- bare Co(0001) substrate, ordered monolayer of the thiol C12H10S (R-SH → RS* + ½ H2, R = biphenyl-4-yl), surface density 3.81 molecules per nm², 2 in each cell: rev-vdW-DF2 mean number of bonds to the surface 3 per molecule, mean bond length from the molecule's S to the surface's Co 2.29 Å
- bare β-Mo2N(001), ordered monolayer of the amine C6H7N (R-NH2 → RNH2*, R = phenyl), 3.69 molecules per nm², 2 per cell: rev-vdW-DF2 (remark: r2SCAN+rVV10's magnetism here may be an artefact; a ring has leant over, and binds through its carbons) mean number of bonds to the surface 4 per molecule, mean bond length from the molecule's N to the surface's Mo 2.25 Å, mean bond length from the molecule's C to the surface's Mo 2.38 Å